compound  symmetry  system  functional  remark  overall reaction energy, normalized per atom removed [eV]
α-Al2O3(0001) slab with a fluorinated surface holding 10.2 F per nm²  -  reaction Al* + 3 F* + 3 Hacac(g) → Al vacancy + Al(acac)3(g) + 3 HF(g) at a top Al atom (originally bonded to 3 F and 3 O), on a reconstructed surface, cell area 1.37 nm²  rev-vdW-DF2//r2SCAN+rVV10  r2SCAN+rVV10 missed its lab check on which materials etch; the starting site has a lower form; the surface has many rebuilt forms, and lower ones may exist  3.12
YF3(010)  -  reaction Y* + 3 F* + NH3(g) → Y vacancy + YF3(NH3)(g) at a top Y atom (originally bonded to 8 F), 1.66 nm² cell  HSE06-D3(BJ)//r2SCAN+rVV10  not checked against measurements  4.63
NiCl2(s)  R-3m  etch reaction NiCl2(s) + 2 PF3(g) → NiCl2(PF3)2(g)  RPBE//r2SCAN+rVV10  only r2SCAN+rVV10 has a lab check's verdict  -0.18
ZnF2(110) slab  -  reaction Zn* + 2 F* + 2 CH3OH(g) → Zn vacancy + Zn(OCH3)2(g) + 2 HF(g) at a top Zn atom (originally bonded to 5 F), 1.65 nm^2 surface supercell  ωB97M-V//r2SCAN+rVV10  r2SCAN+rVV10 missed its lab check on which materials etch  4.67
bulk MgO  Fm-3m  etch reaction MgO(s) + 2 HCl(g) + 2 CO(g) → MgCl2(CO)2(g) + H2O(g)  rev-vdW-DF2//r2SCAN+rVV10  only r2SCAN+rVV10 has a lab check's verdict  0.48
fivefold-coordinated site on ScF3(100)  -  reaction Sc* + 3 F* + 2 NH3(g) → Sc vacancy + ScF3(NH3)2(g) at a top Sc atom (originally bonded to 5 F), 1.62 nm^2 surface supercell  rev-vdW-DF2//r2SCAN+rVV10  not checked against measurements; the vacancy's form may be peculiar to r2SCAN+rVV10  2.66
HfF4 in the amorphous phase  -  reaction Hf* + 4 F* + CH4(g) → Hf vacancy + HfF3(CH3)(g) + HF(g) at a top Hf atom (originally bonded to 6 F), 1.39 nm^2 surface supercell  ωB97M-V//r2SCAN+rVV10  r2SCAN+rVV10 missed its lab check on which materials etch; one site of one small amorphous model  5.26
AlF3(s)  R-3c  etch reaction AlF3(s) + HCl(g) → AlF2Cl(g) + HF(g)  ωB97M-V//r2SCAN+rVV10  only r2SCAN+rVV10 has a lab check's verdict  3.46
wurtzite-type ZnO(10-10), clean surface  -  reaction Zn* + 2 Hacnac(g) → Zn vacancy holding 2 H + Zn(acnac)2(g) (acnac = 4-iminopent-2-en-2-olate) at a top Zn atom (originally bonded to 3 O), 1.34 nm^2 surface supercell  RPBE//r2SCAN+rVV10  r2SCAN+rVV10 missed its lab check on which materials etch  -0.76
LaCl3(10-10) slab  -  reaction La* + 3 Cl* + 2 CO(g) → La vacancy + LaCl3(CO)2(g) at a top La atom (originally bonded to 8 Cl), 1.96 nm^2 surface supercell  ωB97M-V//r2SCAN+rVV10  not checked against measurements  4.55
(10-14) CoCl2 with one additional CoCl2 unit  -  reaction Co* + 2 Cl* + CO(g) → CoCl2(CO)(g) at the added Co atom (originally bonded to 4 Cl), 1.49 nm^2 surface supercell  RPBE//r2SCAN+rVV10  not checked against measurements; another spin state is close in energy; its electronic state is in doubt  -0.48
a-HfO2 with 6.7 F/nm²  -  reaction Hf* + 4 F* + 3 Zn(C2H5)2(g) → Hf vacancy + HfF(C2H5)3(g) + 3 ZnF(C2H5)(g) at a top Hf atom (originally bonded to 5 F and 1 O), 1.19 nm^2 surface supercell  HSE06-D3(BJ)//r2SCAN+rVV10  r2SCAN+rVV10 missed its lab check on which materials etch; one patch of a glass that a learned potential made; the surface is metastable, as it has a lower form  7.46
fluorinated beta-Ga2O3(010), 11.6 F/nm²  -  reaction Ga* + 3 F* + 2 Hdmae(g) → Ga vacancy + GaF(dmae)2(g) + 2 HF(g) (dmae = 2-dimethylaminoethoxide) at a top Ga atom (originally bonded to 3 F and 2 O), 1.37 nm^2 surface supercell  ωB97M-V//r2SCAN+rVV10  r2SCAN+rVV10 missed its lab check on which materials etch; the surface is metastable, as it has a lower form  3.49
six-coordinated surface site of GaF3(01-12)  -  reaction Ga* + 3 F* + Sn(acac)2(g) → Ga vacancy + GaF2(acac)(g) + SnF(acac)(g) at a top Ga atom (originally bonded to 6 F), 2.01 nm^2 surface supercell  r2SCAN+rVV10  this method missed its lab check on which materials etch  3.35
NiF2(110) slab  -  reaction Ni* + 2 F* + Hacac(g) → Ni vacancy + NiF(acac)(g) + HF(g) at a top Ni atom (originally bonded to 5 F), 1.20 nm^2 surface supercell  ωB97M-V//r2SCAN+rVV10  r2SCAN+rVV10 missed its lab check on which materials etch  4.79
beta-ZrF4 (100)  -  reaction Zr* + 4 F* + Sn(acac)2(g) → Zr vacancy + ZrF3(acac)(g) + SnF(acac)(g) at a top Zr atom (originally bonded to 6 F), 1.54 nm^2 surface supercell  ωB97M-V//r2SCAN+rVV10  r2SCAN+rVV10 missed its lab check on which materials etch  3.04